clean (001) surface of anatase TiO$_2$ with 3.1 O nm⁻² exchanged for Cl at a ratio of 2 Cl per O, 1.28 nm² supercell
functional: r2SCAN+rVV10
remark: a rebuilt layer, which a real surface needn't reach; the starting surface has a lower form
Bader charge before modification (mean), lifted surface Ti bonded to 2 added Cl: 2.29 e
mean net Bader charge after modification, lifted surface Ti atoms bonded to 2 added Cl atoms: 2.18 e
mean d(Ti–O) of intact back bonds before modification (lifted surface Ti bearing 2 added Cl): 1.936 Å
mean intact Ti–O back-bond length after modification for a raised surface Ti atom bound to 2 added Cl: 1.840 Å

reconstruction of the clean β-phase Si$_3$N$_4$ (0001) face, decorated with 12.0 hydrogen adatoms per nm², 1.50 nm² supercell
functional: r2SCAN+rVV10
remark: a rebuilt layer, which a real surface needn't reach
mean Bader charge before modification of surface Si bonded to 1 H of the added atoms: 3.09 e
avg. Bader partial charge, surface Si carrying 1 added H, after modification: 3.13 e
average backbond length to N before the modification for surface Si bound to 1 of the added H (intact backbonds only): 1.726 Å
mean Si–N back-bond length after modification, intact back bonds of surface Si bonded to 1 added H: 1.725 Å